Calculated properties

rev-vdW-DF2 run on SiH3Cl* → SiH2Cl* + H* on Cl-precovered, Si-terminated TaSi2(10-12) (9.2 Cl/nm²), 1.53 nm² cell (remark: this method missed its lab check on clean surfaces' barriers; the layer has a lower arrangement that the search missed; the barrier may be too high, as the path starts above the reactants' lowest state; the surface itself rearranges; counts from the reactant's rearranged layer; the top may be too high, as its layer is in a higher form than the reactant's; may include a further rebuilding of the surface; the layer is metastable; it binds differently on the clean surface) finished: energy of the transition state less that on the clean surface, both relative to the gas = 2.24 eV
RPBE//rev-vdW-DF2 run on reaction HI* → H* + I* on Ru/Si-terminated CsCl-type RuSi(110) precovered with 5.1 I per nm², 0.97 nm² cell (remark: the clean surface's value is doubtful) finished: energy of the transition state less that on the clean surface, both relative to the gas = 0.60 eV
RPBE//rev-vdW-DF2 run on reaction Ru(cymene)(chd)* → Ru(cyclo[CH2CHCHCHCHCH])(cymene)* + H* on Ru(10-15) precovered with 5.9 O per nm², 1.69 nm² cell, chd: 1,3-cyclohexadiene, cymene: p-cymene (remark: the barrier may be far too high, as the path may not begin at the reactant's lowest pose; the layer rearranges into a higher form than its reference, and a lower one may exist; the search may have missed a lower arrangement of the layer; it binds differently on the clean surface) finished: energy of the transition state less that on the clean surface, both relative to the gas = 3.15 eV
rev-vdW-DF2 run on surface reaction NH3(ads) → NH2(ads) + H(ads) on Cp-covered Ir(111) (1.9 Cp nm⁻²), 1.61 nm² cell (remark: this method missed its lab check on clean surfaces' barriers; the layer has a lower arrangement that the search missed; the clean surface's cell may differ in width) finished: energy of the transition state less that on the clean surface, both relative to the gas = 0.17 eV
RPBE//rev-vdW-DF2 run on reaction Ni(dmap)2* → Ni(CH3N(CH3)CH2C(CH3)O)(dmap)* + H* on Ni/Si-terminated NiSi(111) precovered with 3.9 I per nm², 1.54 nm² cell, dmap: 1-dimethylamino-2-propoxide (remark: the saddle has no imaginary mode on a rigid slab; the clean surface was searched harder than the layer) finished: energy of the transition state less that on the clean surface, both relative to the gas = 1.94 eV
optB88-vdW//rev-vdW-DF2 run on SiHCl3* → SiCl3* + H* on Cl-precovered, Si-terminated NiSi2(111) (8.7 Cl/nm²), 1.15 nm² cell (remark: the same calculation in rev-vdW-DF2 missed its lab check on clean surfaces' barriers; the barrier may be too high, as the path starts above the reactants' lowest state; the surface itself rearranges; the layer rearranges into a higher form than its reference, and a lower one may exist; it binds differently on the clean surface) finished: energy of the transition state less that on the clean surface, both relative to the gas = 2.18 eV
rev-vdW-DF2 run on bond scission step CH2C(O)CHCCH* → CH2CCHCCH* + O* on the Al/Ir-terminated (110) facet of IrAl decorated with Al adatoms at 11.7 nm⁻², 1.02 nm² cell (remark: this method missed its lab check on clean surfaces' barriers) finished: energy of the transition state less that on the clean surface, both relative to the gas = -0.91 eV
RPBE//rev-vdW-DF2 run on reaction Rh(EtCp)(CO)2* + O* → Rh(EtCp)(CO)* + CO2* on Rh(111) precovered with 7.6 O per nm², 1.57 nm² cell (remark: the layer has a lower arrangement that the search missed; the layer rearranges into a higher form than its reference, and a lower one may exist; the search may have missed a lower arrangement of the layer; the clean surface's cell may differ in width) finished: energy of the transition state less that on the clean surface, both relative to the gas = 1.86 eV
rev-vdW-DF2 run on step Mo(acac)3* → Mo(CH3C(O)CC(CH3)O)(acac)2* + H* on the (110) face of molybdenum precovered by 14.3 Zn atoms per nm², 1.75 nm² cell, acac: acetylacetonate (remark: this method missed its lab check on clean surfaces' barriers; the clean surface was searched harder than the layer; it binds differently on the clean surface) finished: energy of the transition state less that on the clean surface, both relative to the gas = 7.28 eV
optB88-vdW//rev-vdW-DF2 run on reaction Ni(Me-amd)2* → Ni(CH3NC(CH3)NCH2)(Me-amd)* + H* on Al/Ni-terminated NiAl(110) precovered with 5.5 C2H5 per nm², 1.64 nm² cell, Me-amd: N,N'-dimethylacetamidinate (remark: the same calculation in rev-vdW-DF2 missed its lab check on clean surfaces' barriers; the barrier may be far too high, as the path may not begin at the reactant's lowest pose; counts from the reactant's rearranged layer; the top may be too high, as its layer is in a higher form than the reactant's; the search may have missed a lower arrangement of the layer; getting through the layer probably has a higher barrier; it binds differently on the clean surface) finished: energy of the transition state less that on the clean surface, both relative to the gas = 3.15 eV
rev-vdW-DF2 run on H transfer to the surface (SiH3CH3* → SiH2CH3* + H*) on the Si-terminated (112) slab of tetragonal MoSi2 with a preadsorbed O layer of 12.1 atoms nm⁻², 1.24 nm² cell (remark: this method missed its lab check on clean surfaces' barriers; the layer has a lower arrangement that the search missed; the surface itself rearranges; may include a further rebuilding of the surface; it binds differently on the clean surface) finished: energy of the transition state less that on the clean surface, both relative to the gas = 0.73 eV
optB88-vdW//rev-vdW-DF2 run on Al(C2H5)3* → Al(C2H5)2* + C2H5* over RhAl(110) terminated by Al and Rh, Cl precoverage 5.9 nm⁻², 1.01 nm² cell (remark: the same calculation in rev-vdW-DF2 missed its lab check on clean surfaces' barriers; the saddle has no imaginary mode on a rigid slab; the layer rearranges into a higher form than its reference, and a lower one may exist; it binds differently on the clean surface) finished: energy of the transition state less that on the clean surface, both relative to the gas = 0.55 eV
optB88-vdW//rev-vdW-DF2 run on reaction Al(CH3)2Cl* → Al(CH3)2* + Cl* on Al-terminated Al3Ti(110) precovered with 3.6 N(CH3)2 per nm², 1.4 nm² cell (remark: the same calculation in rev-vdW-DF2 missed its lab check on clean surfaces' barriers; the layer rearranges into a higher form than its reference, and a lower one may exist; it binds differently on the clean surface; the clean surface's value is doubtful) finished: energy of the transition state less that on the clean surface, both relative to the gas = 0.71 eV
rev-vdW-DF2 run on reaction Si2Cl6* → 2 SiCl3* on Ni-terminated δ-Ni2Si(100) (axes b < a < c) precovered with 13.4 Si per nm², 1.05 nm² cell (remark: this method missed its lab check on clean surfaces' barriers; a lower path, on which other bonds change too, may exist; only an estimate, as no saddle converged; it binds differently on the clean surface; the clean surface's value is doubtful) finished: energy of the transition state less that on the clean surface, both relative to the gas = 0.92 eV
optB88-vdW//rev-vdW-DF2 run on reaction Ti(CH3CH(CH3)O)4* → Ti(CH3CH(CH3)O)3* + CH3CH(CH3)O* on Si-terminated C54-TiSi2(111) precovered with 3.3 N(CH3)2 per nm², 1.82 nm² cell (remark: the same calculation in rev-vdW-DF2 missed its lab check on clean surfaces' barriers; only an estimate, as no saddle converged; it binds differently on the clean surface) finished: energy of the transition state less that on the clean surface, both relative to the gas = 1.48 eV
r2SCAN+rVV10//rev-vdW-DF2 run on reaction Cu(hfac)(cod)* → Cu(cyclo[CCH2CH2CHCHCH2CH2CH])(hfac)* + H* on Al-terminated θ-CuAl2(001) precovered with 15.9 Al per nm², 1.83 nm² cell, cod: 1,5-cyclooctadiene, hfac: hexafluoroacetylacetonate (remark: the same calculation in rev-vdW-DF2 missed its lab check on clean surfaces' barriers; the surface itself rearranges; the clean surface was searched harder than the layer; it binds differently on the clean surface) finished: energy of the transition state less that on the clean surface, both relative to the gas = 0.28 eV
RPBE//rev-vdW-DF2 run on reaction SiH3CH3* → CH3* + SiH3* on Co/Si-terminated CoSi(100) precovered with 1.9 (EtCp) per nm², 1.56 nm² cell (remark: the clean surface was searched harder than the layer; the clean surface's cell may differ in width; the clean surface's value is doubtful) finished: energy of the transition state less that on the clean surface, both relative to the gas = 0.19 eV
r2SCAN+rVV10//rev-vdW-DF2 run on the reaction SiH4* + Br* → SiH3* + HBr* on Si-terminated tetragonal WSi2(112) precovered with 6.4 Br per nm², 1.24 nm² cell (remark: the same calculation in rev-vdW-DF2 missed its lab check on clean surfaces' barriers; the layer has a lower arrangement that the search missed; the barrier may be too high, as the path starts above the reactants' lowest state; the surface itself rearranges; the layer rearranges into a higher form than its reference, and a lower one may exist) finished: energy of the transition state less that on the clean surface, both relative to the gas = 1.78 eV
optB88-vdW//rev-vdW-DF2 run on cleavage of SiH2Cl2* into SiHCl2* + H* on a CoSi2(111) slab terminated by Si and pre-covered by 1.3 diisopropylacetamidinate per nm², 1.49 nm² cell, iPr-amd: N,N'-diisopropylacetamidinate (remark: the same calculation in rev-vdW-DF2 missed its lab check on clean surfaces' barriers; the clean surface's cell may differ in width; the clean surface's value is doubtful; it binds differently on the clean surface) finished: energy of the transition state less that on the clean surface, both relative to the gas = 0.44 eV
RPBE//rev-vdW-DF2 run on the reaction SiH3N(CH3)2* → N(CH3)2* + SiH3* on Si-terminated IrSi(011) (axes b < a < c) precovered with 7.6 Cl per nm², 1.57 nm² cell (remark: the layer rearranges into a higher form than its reference, and a lower one may exist; it binds differently on the clean surface; the clean surface's value is doubtful) finished: energy of the transition state less that on the clean surface, both relative to the gas = 3.93 eV
rev-vdW-DF2 run on AlH(CH3)2* → AlH(CH3)* + CH3* on acac-precovered (2.5 nm⁻²) Al/Sc-terminated Al3Sc(111), 2.03 nm² cell, acac: acetylacetonate (remark: this method missed its lab check on clean surfaces' barriers; the clean surface's cell may differ in width) finished: energy of the transition state less that on the clean surface, both relative to the gas = 0.16 eV
r2SCAN+rVV10//rev-vdW-DF2 run on reaction TiCpCl3* → TiCpCl2* + Cl* on Al-terminated γ-TiAl(110) precovered with 3.7 CH3CH(CH2)CH3 per nm², 1.37 nm² cell (remark: the same calculation in rev-vdW-DF2 missed its lab check on clean surfaces' barriers; the barrier may be too high, as the path starts above the reactants' lowest state; the surface itself rearranges; the energy of spin polarization is rev-vdW-DF2's; the layer rearranges into a higher form than its reference, and a lower one may exist; may include a further rebuilding of the surface; the slab's lower magnetic state isn't used; it binds differently on the clean surface; the clean surface's value is doubtful) finished: energy of the transition state less that on the clean surface, both relative to the gas = 0.89 eV
r2SCAN+rVV10//rev-vdW-DF2 run on *Al(CH3)2Cl decomposition to *Al(CH3)Cl + *CH3 over the Al-terminated (110) facet of Al3Ta already covered by 7.2 Br adatoms per nm², 1.4 nm² cell (remark: the same calculation in rev-vdW-DF2 missed its lab check on clean surfaces' barriers; the barrier may be far too high, as the path may not begin at the reactant's lowest pose; the surface itself rearranges; counts from the reactant's rearranged layer; the top may be too high, as its layer is in a higher form than the reactant's; may include a further rebuilding of the surface; it binds differently on the clean surface; the clean surface's value is doubtful) finished: energy of the transition state less that on the clean surface, both relative to the gas = 1.93 eV
optB88-vdW//rev-vdW-DF2 run on reaction Si2H6* → SiH3SiH2* + H* on Si-terminated MnP-type RhSi(011) (axes b < a < c) precovered with 4.4 CH2CHCH2 per nm², 1.58 nm² cell (remark: the same calculation in rev-vdW-DF2 missed its lab check on clean surfaces' barriers; the barrier may be too high, as the path starts above the reactants' lowest state; the layer rearranges into a higher form than its reference, and a lower one may exist; the clean surface was searched harder than the layer; the saddle is mainly another motion than the bond's breaking; it binds differently on the clean surface) finished: energy of the transition state less that on the clean surface, both relative to the gas = 1.24 eV